Simulation summary

* hexagonal Ca2 I1 N1 (P6<sub>3</sub>/mmc), pressurized to 1.5 GPa: MVS theoretical bandgap energy 2.9 eV